compound, case, method, remark, initial-state Ga 1s core-level binding energy shift relative to the Ga average in the defect-free film [eV], "Ga 1s binding energy shift in the initial-state approximation, relative to the same atom without the defect [eV]"
amorphous oxide of In and Ga in the atomic ratio 1:5, "Ga atom (neighbours O at 1.85, 1.86, 1.90 and 2.21 Å; H at 1.67 Å; nearest metal Ga at 2.94 Å; 1.67 Å from the defect) at an O vacancy holding two H (charge 0; as two H on metals; the missing O was bonded to 3 Ga; nearest metals Ga at 1.9 Å, Ga at 1.9 Å, Ga at 2.1 Å, Ga at 3.1 Å and Ga at 3.6 Å)", r2SCAN meta-GGA, not checked against measurements; a learned potential made the glass; with the core hole its sign may differ, 0.04, 0.12
amorphous oxide of Ga and Zn in the atomic ratio 2:1, "Ga atom (bonded to 4 O; 3.59 Å from the defect) at interstitial H (charge -1; as a hydroxyl; nearest metals Ga at 2.4 Å, Zn at 2.7 Å, Ga at 2.7 Å, Ga at 3.0 Å and Zn at 3.1 Å)", r2SCAN meta-GGA, "not checked against measurements; a learned potential made the glass; metals trap two of the electrons; without the cell's charged background, about 0.2 eV higher per unit of positive charge; with the core hole its sign may differ", -0.01, 0.05
amorphous In-Ga-Zn oxide (In:Ga:Zn = 2:3:1), "Ga atom (bonded to 5 O; 3.66 Å from the defect) at interstitial H (charge -1; as H on metal; nearest metals Ga at 1.5 Å, Ga at 2.4 Å, Ga at 2.8 Å, Ga at 3.1 Å and Ga at 3.3 Å)", r2SCAN meta-GGA, "not checked against measurements; a learned potential made the glass; usually not the lowest form at this charge; includes a lasting rearrangement of the glass; without the cell's charged background, about 0.2 eV higher per unit of positive charge; with the core hole its sign may differ", 0.18, 0.24
amorphous oxide with a metal composition of In:Ga:Zn = 1:3:2, "Ga atom (bonded to 4 O; 3.56 Å from the defect) at an O vacancy holding one H (charge -1; as H on metal; the missing O was bonded to 2 Ga and 1 Zn; nearest metals Ga at 1.5 Å, Ga at 1.7 Å, Zn at 2.3 Å, Ga at 3.2 Å and Ga at 3.3 Å)", r2SCAN meta-GGA, "not checked against measurements; a learned potential made the glass; metals trap two of the electrons, and in HSE06 such forms are almost never as stable as charge +1; without the cell's charged background, about 0.2 eV higher per unit of positive charge; with the core hole its sign may differ", 0.08, -0.08
amorphous In-Ga-Zn oxide (In:Ga:Zn = 1:4:1), "Ga atom (bonded to 4 O; 2.73 Å from the defect) at interstitial H (charge -1; as a hydroxyl; nearest metals In at 2.4 Å, Ga at 2.5 Å, Ga at 2.7 Å, In at 2.8 Å and In at 2.8 Å)", r2SCAN meta-GGA, "not checked against measurements; a learned potential made the glass; metals trap two of the electrons, and in HSE06 such forms are almost never as stable as charge +1; includes a lasting rearrangement of the glass; without the cell's charged background, about 0.2 eV higher per unit of positive charge; with the core hole its sign may differ", 0.09, 0.15
amorphous Ga2O3, "Ga atom (bonded to 4 O; 2.48 Å from the defect) at interstitial H (charge -1; as a hydroxyl; nearest metals Ga at 2.4 Å, Ga at 2.5 Å, Ga at 2.6 Å, Ga at 2.6 Å and Ga at 2.9 Å)", r2SCAN meta-GGA, "not checked against measurements; a learned potential made the glass; metals trap two of the electrons; includes a lasting rearrangement of the glass; without the cell's charged background, about 0.2 eV higher per unit of positive charge; with the core hole its sign may differ", -0.31, -0.06
amorphous oxide of In and Ga in the atomic ratio 1:1, "Ga atom (bonded to 4 O; 3.76 Å from the defect) at interstitial H (charge +1; as a hydroxyl; nearest metals Ga at 2.4 Å, Ga at 2.4 Å, In at 2.8 Å, In at 2.9 Å and Ga at 3.0 Å)", r2SCAN meta-GGA, "not checked against measurements; a learned potential made the glass; includes a lasting rearrangement of the glass; without the cell's charged background, about 0.2 eV higher per unit of positive charge; with the core hole its sign may differ", -0.08, 0.03
amorphous oxide with a metal composition of In:Ga:Zn = 3:2:1, "Ga atom (bonded to 6 O; 3.42 Å from the defect) at interstitial H (charge -1; as a hydroxyl; nearest metals In at 2.6 Å, In at 2.6 Å, Ga at 2.7 Å, In at 2.7 Å and Ga at 3.0 Å)", r2SCAN meta-GGA, "not checked against measurements; a learned potential made the glass; it may ionize in a larger cell; metals trap two of the electrons, and in HSE06 such forms are almost never as stable as charge +1; without the cell's charged background, about 0.2 eV higher per unit of positive charge; with the core hole its sign may differ", 0.31, 0.09
amorphous oxide with a metal composition of In:Ga:Zn = 1:3:6, "Ga atom (bonded to 4 O; 3.87 Å from the defect) at an O vacancy with one H 2.5 Å away (charge -1; as H on metal; the missing O was bonded to 1 Ga and 2 Zn; the metals nearest to the vacant site are Zn at 1.3 Å, Ga at 1.7 Å, Ga at 2.8 Å, Zn at 2.9 Å and Zn at 3.4 Å)", r2SCAN meta-GGA, "not checked against measurements; a learned potential made the glass; metals trap two of the electrons, and in HSE06 such forms are almost never as stable as charge +1; without the cell's charged background, about 0.2 eV higher per unit of positive charge; with the core hole its sign may differ", 0.26, -0.09
amorphous oxide of In and Ga in the atomic ratio 1:2, "Ga atom (bonded to 4 O; 3.04 Å from the defect) at interstitial H (charge -1; as H on metal; nearest metals Ga at 1.5 Å, Ga at 2.8 Å, Ga at 3.0 Å, Ga at 3.3 Å and In at 3.4 Å)", r2SCAN meta-GGA, "not checked against measurements; a learned potential made the glass; usually not the lowest form at this charge; without the cell's charged background, about 0.2 eV higher per unit of positive charge; with the core hole its sign may differ", -0.20, 0.01
amorphous Ga-Zn oxide (Ga:Zn = 5:1), "Ga atom (bonded to 4 O; 3.80 Å from the defect) at an O vacancy (charge 0; the missing O was bonded to 3 Ga; nearest metals Ga at 1.3 Å, Ga at 1.4 Å, Ga at 3.0 Å, Ga at 3.2 Å and Ga at 3.5 Å)", r2SCAN meta-GGA, not checked against measurements; a learned potential made the glass; includes a lasting rearrangement of the glass; with the core hole its sign may differ, -0.18, -0.53
amorphous oxide with a metal composition of In:Ga:Zn = 1:2:1, "Ga atom (bonded to 4 O; 3.55 Å from the defect) at an O vacancy (charge 0; the missing O was bonded to 1 In, 1 Ga and 1 Zn; nearest metals Ga at 1.7 Å, Zn at 1.7 Å, In at 2.9 Å, Ga at 3.1 Å and Ga at 3.2 Å)", r2SCAN meta-GGA, not checked against measurements; a learned potential made the glass; includes a lasting rearrangement of the glass; with the core hole its sign may differ, 0.03, 0.10